DFT results

When indium gallium antimonide (InGa5Sb6) (R3, No. 146) is calculated with DFT-HSE06, the me* is 0.04 m_0. We ran MS-B86bl on ScSrBaAsO6 (F-43m, No. 216) and found that its me* is 0.57 m_0. We ran OFR2 on Pb2Zn2STe3 (Pm) and found that its me* is 0.16 m_0. When In3AlO6 (R-3) is calculated with DFT (LDA), the me* is 0.22 m_0. When Hg2Zn2Se2STe (Pm, No. 6) is calculated with DFT-r2SCAN (remark: doubtful: the gap is so narrow that the bands may be inverted), the me* is 0.05 m_0. When Rb2LiAlF6 (P-3m1) is calculated with DFT-PBEsol, the me* is 0.52 m_0. When In4ZnP4S (R3m, No. 160) is calculated with r²SCAN+SOC, the me* is 0.10 m_0. When cesium potassium indium chloride (CsK2InCl4) (P2/m, No. 10) is calculated with r²SCAN+rVV10, the me* is 0.72 m_0. We ran TASK on InSb2O4Br (P4/mmm, No. 123) and found that its me* is 0.28 m_0. We ran r²SCAN+rVV10 on potassium rubidium chromium hydride (KRbCrH5) (Pmmm, No. 47) (remark: not the ground state; doubtful) and found that its me* is 0.76 m_0. When cesium actinium fluoride (CsAcF4) (P4/mmm, No. 123) is calculated with PBEsol+SOC, the me* is 0.51 m_0. When Al3Ga4N5P2 (Cm, No. 8) is calculated with DFT-HSE06, the me* is 0.20 m_0. When KC2N2Br (C2/m) is calculated with DFT-r2SCAN (remark: doubtful), the me* is 1.30 m_0. When BiSbIn2S6 (Pm, No. 6) is calculated with DFT-PBEsol, the me* is 0.28 m_0. When Al2AsSb (P3m1) is calculated with AM05, the me* is 0.10 m_0. When GaKGeSe3S (P1, No. 1) is calculated with DFT-HSE06, the me* is 0.41 m_0. When ScIn3GaN5 (R3m) is calculated with DFT-r2SCAN, the me* is 0.13 m_0. When ZrSn2S2Se4 (P3m1) is calculated with TASK, the me* is 0.52 m_0. We ran SCAN+rVV10 on scandium niobate (C2/m, No. 12) and found that its me* is 1.04 m_0. When Bi3InTl3Ba4As (Cm, No. 8) is calculated with DFT-r2SCAN, the me* is 0.48 m_0. We ran OFR2 on calcium tin bromide (CaSnBr4) (C2/m, No. 12) and found that its me* is 0.59 m_0. When AlAgSiS4 (I-4, No. 82) is calculated with DFT-PBEsol, the me* is 0.36 m_0. We ran DFT-r2SCAN on Cd7S4TeSe2 (Cm) and found that its me* is 0.12 m_0. We ran r²SCAN+D3(BJ)-ATM on ScInO3 (Pna21) and found that its me* is 0.39 m_0.